Computed values

When one impact of a neutral 36 eV Ar atom on (0001) face of graphite (incidence ⊥ surface, two top-layer C atoms 0.70 and 0.72 Å off the incident axis, slab T = 0 K, depth from the top host atom (+ below, − above)) is calculated with r2SCAN molecular dynamics (remark: one trajectory, not a mean), the projectile kinetic energy Ek at time 66.8 fs is 0.66 eV, the projectile kinetic energy Ek at time 93.7 fs is 1.62 eV, the projectile kinetic energy Ek at time 113.4 fs is 2.85 eV, the projectile kinetic energy Ek at time 128.3 fs is 3.78 eV and the projectile kinetic energy Ek at time 144.3 fs is 4.00 eV.

We ran PBEsol on r2SCAN geometries on Na dissolved in tantalum (Im-3m) (remark: the same calculation in r2SCAN missed its lab check on differences between solutes) and found that its equilibrium Ea for diffusion via vacancies, from the ground-state site is 3.54 eV.

When Sb(SiH3)2⁻(g) → Sb(SiH3)⁻(g) + SiH3(g) is calculated with ωB97M-V//ωB97X-D3(BJ) (remark: not checked against measurements), the dissociation energy D_0 is 2.78 eV.

We ran DFT (PBEsol) on wurtzite AlN co-doped with Mg (12.5% of cation sites) and Si (12.5% of cation sites) (fully relaxed, single Al36Mg6Si6N48 SQS, single domain) (remark: the same calculation in r2SCAN+rVV10 missed its lab check) and found that its d33 is 6.5 pm/V, its d31 is -2.7 pm/V, its d15 is -3.3 pm/V and its d33,f piezo coefficient of a clamped thin film (c-axis direction) is 4.78 pm/V.

We ran DFT (PBEsol) on w-ZnO:Cd with Cd at 8.33% of cation sites (σ = 0, Zn44Cd4O48 SQS (one configuration), lowest path found for P reversal of 48 f.u., no constraint on the path) (remark: not checked against measurements) and found that its polarisation switching barrier is 55.2 meV per formula unit.

When EtSH adsorbed on bare monoclinic HfO2(-111) (coverage 0.76 per nm², reacted: split into C2H5S (on Hf) and H (on O), 1 S-H bond opened) is calculated with r2SCAN+rVV10 (remark: not checked against measurements; other products may be lower), the E_ads for reactive adsorption from the gas phase (negative if exothermic) is -1.69 eV.

We ran PBEsol on r2SCAN+rVV10 geometries on a vacancy of Li at the 180° domain wall on (11-20) in R3c LiNbO3 (Y wall, defect charged -1, at (0.25, 0.25, 0.25) of the rhombohedral cell of the unpolarized parent, 82 Å² of wall for each defect) (remark: not checked against measurements; uncorrected for its images' field, which can attract the wall) and found that its easier-direction activation barrier for a domain-wall step across the defect is 0.087 eV, its energy barrier for the DW to step through the point defect, hard direction of motion is 0.137 eV, its Ea for domain-wall motion past the defect (overall, easy direction) is 0.263 eV and its overall energy barrier for the domain wall to pass the defect, harder direction is 0.267 eV.

When Rh3ScB (Pm-3m) (relaxed using the r2SCAN functional) is calculated with DFT (PBEsol), the ρ₀λ figure of merit in the constant-mean-free-path approximation is 12.2 ×10⁻¹⁶ Ω m².